{"formula": "Bi6SeO12", "sg": "R-3", "case": "electrons", "xc": "HSE06+SOC", "Seebeck coefficient at 900 K (doping 1e+18 per cm³) [μV/K]": -692, "Seebeck coefficient at 900 K (doping 1e+19 per cm³) [μV/K]": -494, "Seebeck coefficient at 900 K (doping 1e+20 per cm³) [μV/K]": -296, "Seebeck coefficient at 900 K (doping 1e+21 per cm³) [μV/K]": -101}
{"formula": "BiZnInS4", "sg": "Imma", "case": "n-type conduction", "xc": "HSE06+SOC", "Seebeck coefficient at 900 K (doping 1e+18 per cm³) [μV/K]": -474, "Seebeck coefficient at 900 K (doping 1e+19 per cm³) [μV/K]": -283, "Seebeck coefficient at 900 K (doping 1e+20 per cm³) [μV/K]": -131}
{"formula": "Ba3Sc2O5Se", "sg": "P4/mmm", "case": "n-type conduction", "xc": "HSE06+SOC", "Seebeck coefficient at 900 K (doping 1e+18 per cm³) [μV/K]": -610, "Seebeck coefficient at 900 K (doping 1e+19 per cm³) [μV/K]": -413, "Seebeck coefficient at 900 K (doping 1e+20 per cm³) [μV/K]": -228, "Seebeck coefficient at 900 K (doping 1e+21 per cm³) [μV/K]": -85}
{"formula": "CuGaS2", "sg": "Pmn2_1", "case": "n-type conduction", "xc": "r2SCAN+SOC", "remark": "The undoped crystal's own electrons and holes change the coefficient by 10 μV/K or more up to 10¹⁸ per cm³ at 300 K, up to 10¹⁹ at 600 K and up to 10¹⁹ at 900 K, and the second set's often at heavier doping and lower temperature too. Those values hang on the gap, and on giving electrons and holes the same relaxation time. r2SCAN can close a real gap. HSE06 gives these bands a gap of 0.73 eV", "Seebeck coefficient at 900 K (doping 1e+18 per cm³) [μV/K]": -36, "Seebeck coefficient at 900 K (doping 1e+19 per cm³) [μV/K]": -55, "Seebeck coefficient at 900 K (doping 1e+20 per cm³) [μV/K]": -110}